Calculated properties

zinc-blende ZnS(110), with one H2S for each top Zn, a third of them split into SH and H, band of the less bonded S-H stretch of hydrogen-bonded SH2 bonded to Zn (one mode per cell) at the reacting site before the step S-H* + HfCl4 → S-HfCl3* + HCl, 1.2 nm² cell; rev-vdW-DF2 (remark: not checked against measurements); infrared intensity (per cell, field normal to the surface): 0.7 km/mol
low-cristobalite SiO2(101) carrying 4.9 single silanol (≡Si–OH) sites per nm², etch step (*NH)SiF(CH3)2 + HF(g) → *NH2 + SiF2(CH3)2(g) (HF breaking the last Si-N back bond), in-plane cell area of 1.63 nm²; r2SCAN+rVV10 (remark: this method missed its lab check on barriers); activation barrier (from the adsorbed state): 0.57 eV; transition-state energy (relative to the separated reactants): 0.17 eV; reverse barrier (from the adsorbed products): 1.24 eV
interstitial O near the interface of Al2SiO5 on GaN(0001), 1.3 Å into the GaN from interface 2, the N face, (000-1), of GaN against Al2SiO5, bonded to 4 Ga at charge +2, bonded to 3 Ga at charge -2; r²SCAN (remark: one site in one model; shallow levels aren't counted; includes a wider rearrangement of the stack; the defect moves or rebonds away from this site; its depth differs with its charge); stable charge with the Fermi level at the VBM of GaN: 2 e; stable charge with the Fermi level at the CBM of GaN: -2 e
C-type yttrium oxide, nearest-neighbor Zr_Y–Hf_Y pair, charge +1, spin 1/2, on the Y site with 6 O at a mean 2.28 Å and the Y site with 6 O at a mean 2.28 Å, about C1 symmetry, nucleus: Zr with 6 O at 2.11 to 2.26 Å, part of the defect and with the most spin; HSE (remark: hardly checked against measurements for such a metal; much of the isotropic part may be the PAW potential's error; the isotropic part is numerically unsure by about 3 MHz; the orbital term is left out, and may be large; the isotropic part lacks core polarization); isotropic ⁹¹Zr hyperfine coupling a: -35.8 MHz
amorphous In-Ga-Zn-O (In:Ga:Zn = 1:4:1), O atom (bonded to 3 Ga; 3.38 Å from the defect) at an O vacancy holding one H (charge -1; as H on metal; the missing O was bonded to 1 In and 2 Ga; nearest metals In at 1.8 Å, Ga at 1.8 Å, Ga at 2.4 Å, Ga at 3.2 Å and Ga at 3.3 Å); r²SCAN (remark: such values missed their lab check; a learned potential made the glass; metals trap two of the electrons, and in HSE06 such forms are almost never as stable as charge +1; the sign means little, as η is near 1); quadrupole coupling C_Q of ¹⁷O: 4.14 MHz; field-gradient asymmetry η: 0.94
h-boron nitride (space group P63/mmc, no. 194), nearest-neighbor H_i–O_N pair, at the measured lattice, charge 0, atom: B with 1 H at 1.19 Å, 2 N at 1.49 Å and 1 O at 1.72 Å, 1.2 Å from the defect; r2SCAN ΔSCF (remark: such values missed their lab check, which had only other elements); core-level B 1s binding-energy shift (relative to the perfect crystal): -0.30 eV; initial-state part of the B 1s shift (relative to the perfect crystal): -0.34 eV; final-state (screening) part of the B 1s shift (relative to the perfect crystal): 0.04 eV
reaction Ru(CH3)Cp(CO)2* → Ru(CH3)Cp(CO)* + CO* on Ru(0001) precovered with 6.3 CH3 per nm², A = 1.59 nm²; optB88-vdW//rev-vdW-DF2 (remark: the same calculation in rev-vdW-DF2 missed its lab check on clean surfaces' barriers; the layer rearranges into a higher form than its reference, and a lower one may exist; the search may have missed a lower arrangement of the layer; any barrier to entering the layer is left out); energy of the transition state relative to the gas-phase reactant: -1.15 eV
V_Al near the interface of coherently strained Al0.25Ga0.75N on GaN(0001), 6.1-Å depth in Al0.25Ga0.75N relative to interface 2, where Al0.25Ga0.75N meets the (000-1) N-face of GaN, 4 bonds to N; HSE (remark: one site in one model; a broken-symmetry spin state); net spin moment (charge state +1): 0.00 μB; shortest distance across the vacancy, N-N (charge state +1): 3.54 Å; largest Hirshfeld spin of one atom, on N (charge state +1): -0.76 μB
pristine aluminum (111) substrate, C atom (in C4H10Ga; bonded to 3 H and C; one of 2 alike) of reacted GaEt3 (split into C4H10Ga (on Al) and C2H5 (on Al)), adsorbed at an areal density of 0.91/nm²; r2SCAN ΔSCF on r2SCAN+rVV10 geometries (remark: not checked against measurements; other products may be lower); core-level C 1s binding-energy shift (relative to C bonded to 3 H and C in gaseous GaEt3, after adding the adsorbate-free surface's work function): -1.55 eV; initial-state part of the C 1s shift (relative to C bonded to 3 H and C in gaseous GaEt3, after adding the adsorbate-free surface's work function): 0.31 eV; final-state (screening) part of the C 1s shift (relative to C bonded to 3 H and C in gaseous GaEt3, after adding the adsorbate-free surface's work function): -1.86 eV
zinc-blende indium phosphide (space group F-43m, no. 216), nearest-neighbor V_In–P_In pair, charge -1, Cs symmetry, local vibrational mode: the 10th highest of 10 found about its light atoms, in a phonon gap; r²SCAN (remark: further local modes may be missing); share of the mode's kinetic energy (on the defect's P): 0.24; share of the mode's kinetic energy (on a P 2.29 Å from the defect's P, the higher in share of 2 such): 0.15; share of the mode's kinetic energy (on a P 2.29 Å from the defect's P, the lower in share of 2 such): 0.11; share of the mode's kinetic energy (on a P 2.28 Å from the defect's P): 0.11; share of the mode's kinetic energy (on a P 2.19 Å from the defect's P): 0.10; angle of the motion from a ⟨100⟩ direction (for the defect's P): 9 degrees
adsorbed CO on the Si-terminated (111) surface of NiSi2 at a preadsorbed Si coverage of 10.4 atoms nm⁻², A = 1.15 nm²; rev-vdW-DF2; net Bader charge on the adsorbate: -0.14 e; work function change on adsorption: 0.02 eV; highest harmonic wavenumber of the adsorbate: 2009 cm-1
2H-MoS2 (space group P63/mmc), Se on S's site next to Se on S's site, 2H polytype, at the measured lattice, charge 0, atom: Se with 3 Mo at 2.51 Å and 6 S at 3.19 Å, part of the defect; r2SCAN ΔSCF (remark: such values missed their lab check, which had only other elements); core-level Se 3d binding-energy shift (relative to Se on S's site at charge 0): -0.02 eV; initial-state part of the Se 3d shift (relative to Se on S's site at charge 0): -0.03 eV; final-state (screening) part of the Se 3d shift (relative to Se on S's site at charge 0): 0.01 eV
interstitial H atom near the interface of In0.5Ga0.5As strained in-plane to InP(001), 7.0 Å into the InP layer from interface 1, coordination 1 P (q = +1) and 1 In (q = -1); TASK (remark: one site in one model; a metastable level in HSE06; its depth differs with its charge; the same calculation in HSE06 missed its lab check); transition level above valence band of In0.5Ga0.5As (0/-1): 0.38 eV
(2×1) O overlayer of 0.5 ML coverage on Mo(110), O in threefold hollows, one impact of a neutral 50 eV Ar atom, incident at 55° from the normal, on a line that passes 1.28 Å from O 1.1 Å above the top and 1.56 Å from Mo at the top, slab at 0 K, depths below the host's highest atom, negative above it; r2SCAN molecular dynamics (remark: one trajectory, not a mean); kinetic energy of the projectile (at 0.8 fs): 50.03 eV; kinetic energy of the projectile (at 5 fs): 49.98 eV; kinetic energy of the projectile (at 9.2 fs): 49.67 eV; kinetic energy of the projectile (at 13.4 fs): 47.80 eV; kinetic energy of the projectile (at 17.7 fs): 43.06 eV; kinetic energy of the projectile (at 22.1 fs): 39.39 eV
tantalum nitride (TaN) (space group P-6m2, no. 187), P hopping between interstitial positions, direction of highest diffusivity, parallel to the (001) plane, at equilibrium P replaces one N and pushes it off its site; r2SCAN + harmonic transition-state theory (remark: not checked against measurements; the small cell strains the interstitial, raising its energy; the small cell strains the saddle, raising its energy; a lower path may have been missed; most of the impurity would be trapped at vacancies, so a measured diffusivity would be lower); log10 of the diffusivity in m²/s (100 °C): -58.6; log10 of the diffusivity in m²/s (400 °C): -35.3; log10 of the diffusivity in m²/s (800 °C): -24.6; activation energy of diffusion (Arrhenius slope at 400 °C): 3.85 eV; log10 of the diffusion prefactor D0 in m²/s (400 °C): -6.5
amorphous In-Ga-Zn oxide (In:Ga:Zn = 1:2:1), O atom (neighbours Zn at 1.94 Å (which has 4 O), Ga at 1.98 Å (5 O), Zn at 2.08 Å (4 O), Ga at 2.15 Å (5 O); 2.52 Å from the defect) at an O vacancy (charge +2; the missing O was bonded to 1 In and 2 Zn; nearest metals Zn at 2.0 Å, In at 2.0 Å, Zn at 2.1 Å, Ga at 3.5 Å and In at 3.7 Å); LAK ΔSCF on r2SCAN geometries (remark: not checked against measurements; a learned potential made the glass; includes a lasting rearrangement of the glass; without the cell's charged background, about 0.2 eV higher per unit of positive charge); core-level O 1s binding-energy shift (relative to its element's mean in the defect-free film): 0.36 eV
the aqueous cleavage of the B-N bond of B(NH2)2-NHB(NH2)2 (a cluster model of boron nitride) by F⁻, 3 further explicit waters, etchant at 1 mol/L, associative path; ωB97M-V/C-PCM//B3LYP-D4 (remark: this method missed its lab check); Gibbs energy of the reactant complex relative to the separated reactants (25 °C): 39.8 kJ/mol; Gibbs energy of the first transition state relative to the separated reactants (B-F forms, 25 °C): 104.8 kJ/mol; Gibbs energy of the first intermediate relative to the separated reactants (adduct, 25 °C): 79.0 kJ/mol; Gibbs energy of the second transition state relative to the separated reactants (H transfer, 25 °C): 109.6 kJ/mol; Gibbs energy of the second intermediate relative to the separated reactants (adduct, 25 °C): 106.9 kJ/mol; Gibbs energy of the third transition state relative to the separated reactants (B-N breaks, 25 °C): 129.2 kJ/mol
Mg substituting for Al at the (211) twin boundary in θ-CuAl2, Al substitutional site, 3.3 Å off the boundary plane, 1 solute/0.74 nm²; r²SCAN (remark: not checked against measurements); segregation energy from a substitutional site in bulk CuAl2 (negative if bound): -0.13 eV
Al(CH3)2Cl* → Al(CH3)2* + Cl* on Al-terminated Al3Ti(110) with 10.0 Cl nm⁻² preadsorbed, A = 1.4 nm²; harmonic transition-state theory on r2SCAN+rVV10//rev-vdW-DF2 (remark: the same calculation in rev-vdW-DF2 missed its lab check on clean surfaces' barriers; the surface itself rearranges; counts from the reactant's rearranged layer; may include a further rebuilding of the surface; may be too fast, as any rise to the separated fragments isn't counted); log10 of the reaction probability per collision from the gas (300 °C, if the layer doesn't block it): -31.3
P-3m1 hexagonal La2O3 (01-11) film, free-standing, 6 cation layers, Miller indices referred to a 3.9 × 3.9 × 6.1 Å cell, 2×1 surface cell, 3 NH3 adsorbed per 55 Å² cell on each surface; r2SCAN+rVV10 (remark: not checked against measurements); mean bond length in cation layer 1 (counted from the surface, mean of both faces): 2.471 Å; mean bond length in cation layer 2 (counted from the surface, mean of both faces): 2.446 Å; mean bond length in cation layer 3 (counted from the surface, mean of both faces): 2.448 Å
amorphous Ga-Zn oxide (Ga:Zn = 2:1), O atom (bonded to 3 Zn; 3.62 Å from the defect) at interstitial H (charge +1; as a hydroxyl; nearest metals Zn at 2.4 Å, Ga at 2.4 Å, Ga at 2.5 Å, Zn at 2.6 Å and Ga at 2.7 Å); r²SCAN (remark: such values missed their lab check; a learned potential made the glass); quadrupole coupling C_Q of ¹⁷O: 5.05 MHz; field-gradient asymmetry η: 0.48
4H-SiC (space group P63mc), interstitial C next to interstitial N, in its lowest form at each charge; r²SCAN (remark: not checked against measurements); lowest principal value of the elastic dipole (positive if it expands the crystal) (charge +1, Fermi level at the valence band top): 5.4 eV; middle principal value of the elastic dipole (positive if it expands the crystal) (charge +1, Fermi level at the valence band top): 13.6 eV; highest principal value of the elastic dipole (positive if it expands the crystal) (charge +1, Fermi level at the valence band top): 61.8 eV
cleavage of the Si–Si bond in the Si cluster model SiH(SiH3)F-SiH3 by aqueous OH⁻, with 3 extra explicit water molecules and 1 M etchant, via an associative route other than the lowest route identified; r2SCAN-D4/SMD//B3LYP-D4 (remark: this method missed its lab check); Gibbs energy barrier at 25 °C (largest rise from the reactants or any minimum reached first): 29.9 kJ/mol
amorphous Ga2O3, O atom (bonded to 3 Ga; 3.57 Å from the defect) at interstitial H (charge -1; as a hydroxyl; nearest metals Ga at 2.4 Å, Ga at 2.5 Å, Ga at 2.8 Å, Ga at 3.0 Å and Ga at 3.0 Å); HSE06 on r2SCAN geometries (remark: such values missed their lab check; a learned potential made the glass; metals trap two of the electrons; includes a lasting rearrangement of the glass; the sign means little, as η is near 1); quadrupole coupling C_Q of ¹⁷O: 4.87 MHz